1. Nb5Ta6 (space group C2/m): PBEsol D(E) averaged from about 0.4 eV below to about 0.4 eV above E_F 1.342 states/eV per atom, modulus of rigidity (Hill average) 55.17 GPa, Hill-averaged Young's modulus 151.3 GPa, isotropic Poisson ratio (VRH) 0.371, aggregate compressional wave velocity V_P 4.503 km/s, v_t (polycrystal) 2.038 km/s
2. Au3Ni8Sc (space group R3m): HSE06 D(E) averaged from about 0.4 eV below to about 0.4 eV above E_F 0.594 states/eV per atom
3. Cr2Mo (space group Fd-3m), vanadium incorporated on the Cr sublattice, 1 in 16: r²SCAN-L D(E) averaged from about 0.4 eV below to about 0.4 eV above E_F 1.310 states/eV per atom
4. CuAu-I-type MnNi: HSE06 D(E) averaged from about 0.4 eV below to about 0.4 eV above E_F 0.136 states/eV per atom, near-E_F spin polarization 92.75 %, highest spin magnetic moment among all atomic sites 3.989 μ_B